SrCu$_{2}$N$_{2}$ (space group P2/m) ((010) biaxial strain, ε = +0.75%) was studied in PBEsol, where its average DOS within approximately ±0.2 eV of the Fermi level equals 0.689 states/eV per atom, its energy relative to the unstrained structure equals 0.791 meV/atom and its average of the two in-plane principal stresses (tension taken as positive) equals 1.407 GPa. NiW (space group R-3m) was studied in PET-OMat-S (machine-learned potential), where its E$_{form}$ equals 0.25 eV atom⁻¹.